DFT results

[HSE06] trigonal BaMgS2O8 (P-3m1): formation energy = -2.28 eV/atom
[vdW-DF-cx] Pd2B (Pnnm): formation energy = -0.26 eV/atom
[r2SCAN] Co4Rh (I4/m): formation energy = -0.01 eV/atom
[MS1] cubic aluminium antimonide (AlSb) (Pa-3): formation energy = -0.10 eV/atom [experiment: AlSb (zincblende, F-43m): formation enthalpy = -50.2 kJ/mol (300 K)]
[HSE06] tetragonal Hf3ZrTi2N6 (P4/mmm): formation energy = -1.76 eV/atom
[optB88-vdW] Cu2Si (Immm): formation energy = 0.09 eV/atom
[optB88-vdW] monoclinic SnTa2O6 (C2/c) (remark: doubtful: it includes the strain energy of another functional's geometry): formation energy = -2.82 eV/atom
[PBEsol] rhombohedral RbCd4P2Bi (R-3m): formation energy = -0.13 eV/atom